Calculated properties

crystal; symmetry; system; method; remark; calculated Eg (direct) [eV]; expt.
ScInGaN3; P3m1; -; GW (G0W0@PBE); -; 1.358; -
KY2AgO4; C2/m; biaxial ε∥ = -0.8%, (010) plane; PBE; -; 2.620; -
Li2TaNbO6; Pmm2; -; HSE06@PBE; -; 3.986; -
ordered Ga0.8Al0.2As; Cm; [010] axis strained uniaxially by +1%; PBE0@PBE; -; 1.584; Ga0.8Al0.2As (alloy, F-43m): band gap 1.76 eV (film, low temperature, -400 mV bias, photocurrent onset)
SrZnF4; Cmc2_1; -; PBEsol; -; 4.663; -
ordered Hf0.25Zr0.75O2; C2/m; -; PBEsol; -; 3.653; -
Ag2PdP2O7; C2/c; -; PBE; -; 1.202; -
CsRbGe2Br6; Pm; on the lattice of CsRbGe2I6; LDA; -; 3.111; -
hexagonal diamond silicon; -; -; GW (G0W0@PBE); -; 1.584; Si (diamond, Fd-3m): smallest direct gap 3.3 eV (300 K)
tin(IV) selenide; -; freestanding sheet, lattice parameters set to ZrSe2 values; PBEsol; -; 1.087; -
YAlN2; P4/mmm; lattice parameters set to YScN2 values; BLYP; doubtful: the gap is so narrow that the bands may be crossed or inverted; 0.143; -
Cu2Se; R-3m; on the lattice of Cu2S; GW (G0W0@PBE); -; 0.322; unstrained Cu2Se (fluorite, Fm-3m): band gap 1.2 eV (300 K, direct, uncertain)